First-principles data

Crystal	Symmetry	Method	ΔE$_f$ [eV/atom]
C$_{12}$H$_{32}$N$_2$O$_{20}$P$_4$Sn$_6$	P-1, No. 2	r²SCAN+rVV10	-0.92
Cr$_3$Mn	Immm, No. 71	r2SCAN	0.04
ordered LaIn$_{0.5}$Ga$_{0.5}$	Fm-3m, No. 225	r2SCAN	-0.61
Cu$_6$AgGa$_6$	Immm, No. 71	r2SCAN	-0.06
TlCoPuS3	P21/m	r2SCAN	-1.15
Ba2PuSbO6	I4/m	r2SCAN	-2.80
Ga$_{17}$Al$_{12}$	I-43m, No. 217	r2SCAN	0.11
TiRh$_4$Al$_3$	P4/mmm, No. 123	r2SCAN	-1.11
La$_3$Pd$_6$Ga$_2$	Im-3m, No. 229	r2SCAN	-0.84
LaRu$_2$C$_2$	Fddd, No. 70	r2SCAN	-0.20
PdPtZnAl	F-43m, No. 216	r2SCAN	-0.81
Ni$_5$Ge	Cmmm, No. 65	r2SCAN	-0.13
Rb2CePaTe4	P2/m	r²SCAN+rVV10	-1.39
BaLa2Mn2O7	I4/mmm	r²SCAN+U	-3.02
C$_5$H$_3$AgO$_3$	P2$_1$/c, No. 14	r²SCAN+rVV10	-0.36
AgNI	P2$_1$/c, No. 14	r²SCAN+rVV10	-0.17
LaNiRhGaP	P4/nmm, No. 129	r2SCAN	-0.99
Sc$_4$CuGaO	Cmcm, No. 63	r2SCAN	-1.17
CsPbCrF6	Imma	r²SCAN+U	-2.93
RhPdPtSn	F-43m, No. 216	r2SCAN	-0.32
Zr$_4$GaC$_2$P	P-6m2, No. 187	r2SCAN	-1.03
MnPd$_6$Ag$_5$	Cmmm, No. 65	r2SCAN	-0.15
Sr$_2$MgIn	Fm-3m, No. 225	r2SCAN	-0.32
YAu2Al2	I4/mmm	r2SCAN	-0.78